First-principles data

r²SCAN gives the antipolar Pbca phase of Hf₀.₅Zr₀.₅O₂ with Ba substituted on 3.12% of the cation sites and 1.56% of the O sites vacant for charge compensation (ε_xx = ε_yy = 0% referred to the polar phase's (111) plane, this phase's own lowest-energy orientation, one SQS realization, Zr₁₆Hf₁₅BaO₆₃) (remark: not checked against measurements) an energy relative to the polar orthorhombic Pca2_1 film of -13.6 meV per formula unit. DFT-LDA predicts that La-substituted m-phase HfO₂ (P21/c) with a La cation fraction of 6.25% and a compensating O-vacancy fraction of 1.56% (ε_xx = ε_yy = +3% referred to the polar phase's (111) plane, this phase's own lowest-energy orientation, one SQS realization, Hf₃₀La₂O₆₃) (remark: not checked against measurements) has an energy relative to the polar orthorhombic Pca2_1 film of -40.2 meV per formula unit. r²SCAN predicts that ZrO₂ (polar orthorhombic Pca2₁) doped with Be on 3.12% of the cation sublattice and charge-balanced by vacancies on 1.56% of O sites (ε_xx = ε_yy = -2% referred to the polar phase's (001) plane, this phase's own lowest-energy orientation, one SQS realization, Zr₃₁BeO₆₃) (remark: not checked against measurements) has an energy relative to the polar orthorhombic Pca2_1 film of -17.7 meV per formula unit. HSE06 on r2SCAN+rVV10 geometries predicts that tetragonal (P42/nmc) Hf0.5Zr0.5O2 (clamped to the polar phase's (101) plane at +1% biaxial strain, in its own lowest orientation, one quasi-random Hf16Zr16O64 cell) (remark: the same calculation in r2SCAN+rVV10 missed its lab check) has an energy relative to the polar orthorhombic Pca2_1 film of 51.7 meV per formula unit. DFT-LDA gives antipolar orthorhombic (Pbca) HfO2 with uncompensated vacancies on 3.12% of the O sites (clamped to the polar phase's (001) plane at +2% biaxial strain, in its own lowest orientation, Hf32O62 cell) (remark: not checked against measurements) an energy relative to the polar orthorhombic Pca2_1 film of -25.2 meV per formula unit. GGA-PBEsol gives tetragonal P42/nmc Hf₀.₅Zr₀.₅O₂ with Mg substituting 6.25% of the cation sites and charge-compensating vacancies on 3.12% of the O sites (ε_xx = ε_yy = 0% referred to the polar phase's (111) plane, this phase's own lowest-energy orientation, one SQS realization, Hf₁₅Zr₁₅Mg₂O₆₂) (remark: the same calculation in r2SCAN+rVV10 missed its lab check; the tetragonal cell is distorted, and is tetragonal only on average) an energy relative to the polar orthorhombic Pca2_1 film of 2.1 meV per formula unit. r²SCAN gives tetragonal (P42/nmc) HfO₂ doped with 6.25 at.% Ti (cation basis) (ε_xx = ε_yy = -2% referred to the polar phase's (111) plane, this phase's own lowest-energy orientation, one SQS realization, Hf₃₀Ti₂O₆₄) (remark: the same calculation in r2SCAN+rVV10 missed its lab check; the tetragonal cell is distorted, and is tetragonal only on average) an energy relative to the polar orthorhombic Pca2_1 film of 16.3 meV per formula unit. HSE06 on r2SCAN+rVV10 geometries predicts that tetragonal (P42/nmc) HfO2 with In on 6.25% of the cation sites and compensating vacancies on 1.56% of the O sites (clamped to the polar phase's (111) plane at 0% biaxial strain, in its own lowest orientation, one quasi-random Hf30In2O63 cell) (remark: the same calculation in r2SCAN+rVV10 missed its lab check; the tetragonal cell is distorted, and is tetragonal only on average) has an energy relative to the polar orthorhombic Pca2_1 film of 46.2 meV per formula unit. DFT-LDA gives antipolar orthorhombic (Pbca) ZrO2 with uncompensated vacancies on 1.56% of the O sites (clamped to the polar phase's (001) plane at -2% biaxial strain, in its own lowest orientation, Zr32O63 cell) (remark: not checked against measurements) an energy relative to the polar orthorhombic Pca2_1 film of -43.0 meV per formula unit. GGA-PBEsol predicts that La-substituted m-phase ZrO₂ (P21/c) with a La cation fraction of 12.5% and a compensating O-vacancy fraction of 3.12% (ε_xx = ε_yy = 0% referred to the polar phase's (001) plane, this phase's own lowest-energy orientation, one SQS realization, Zr₂₈La₄O₆₂) (remark: not checked against measurements; the polar phase is strongly distorted) has an energy relative to the polar orthorhombic Pca2_1 film of -0.5 meV per formula unit. r²SCAN predicts that Hf₀.₅Zr₀.₅O₂ in the tetragonal P42/nmc phase with 3.12% anion-site N substitution and compensating vacancies on 1.56% of the O sites (ε_xx = ε_yy = -2% referred to the polar phase's (001) plane, this phase's own lowest-energy orientation, one SQS realization, Hf₁₆Zr₁₆O₆₁N₂) (remark: the same calculation in r2SCAN+rVV10 missed its lab check; the tetragonal cell has distorted in this method) has an energy relative to the polar orthorhombic Pca2_1 film of 24.7 meV per formula unit. GGA-PBEsol predicts that tetragonal P42/nmc Hf₀.₅Zr₀.₅O₂ with Ba substituting 6.25% of the cation sites and charge-compensating vacancies on 3.12% of the O sites (ε_xx = ε_yy = +2% referred to the polar phase's (111) plane, this phase's own lowest-energy orientation, one SQS realization, Hf₁₅Zr₁₅Ba₂O₆₂) (remark: the same calculation in r2SCAN+rVV10 missed its lab check; the polar phase is strongly distorted; the tetragonal cell is distorted, and is tetragonal only on average) has an energy relative to the polar orthorhombic Pca2_1 film of 9.2 meV per formula unit. GGA-PBEsol predicts that the antipolar Pbca phase of Hf₀.₅Zr₀.₅O₂ with Sc substituted on 12.5% of the cation sites and 3.12% of the O sites vacant for charge compensation (ε_xx = ε_yy = -2% referred to the polar phase's (001) plane, this phase's own lowest-energy orientation, one SQS realization, Hf₁₄Zr₁₄Sc₄O₆₂) (remark: not checked against measurements; the polar phase is strongly distorted) has an energy relative to the polar orthorhombic Pca2_1 film of -33.4 meV per formula unit. r²SCAN gives the antipolar Pbca phase of HfO₂ with Y substituted on 6.25% of the cation sites and 1.56% of the O sites vacant for charge compensation (ε_xx = ε_yy = +3% referred to the polar phase's (111) plane, this phase's own lowest-energy orientation, one SQS realization, Hf₃₀Y₂O₆₃) (remark: not checked against measurements) an energy relative to the polar orthorhombic Pca2_1 film of -0.1 meV per formula unit. DFT-LDA predicts that ZrO₂ with the monoclinic P21/c crystal structure (ε_xx = ε_yy = +3% referred to the polar phase's (101) plane, this phase's own lowest-energy orientation) (remark: not checked against measurements) has an energy relative to the polar orthorhombic Pca2_1 film of -55.7 meV per formula unit. r²SCAN predicts that tetragonal (P42/nmc) HfO2 with Sc on 6.25% of the cation sites and compensating vacancies on 1.56% of the O sites (clamped to the polar phase's (111) plane at +1% biaxial strain, in its own lowest orientation, one quasi-random Hf30Sc2O63 cell) (remark: the same calculation in r2SCAN+rVV10 missed its lab check; the tetragonal cell is distorted, and is tetragonal only on average) has an energy relative to the polar orthorhombic Pca2_1 film of 42.2 meV per formula unit.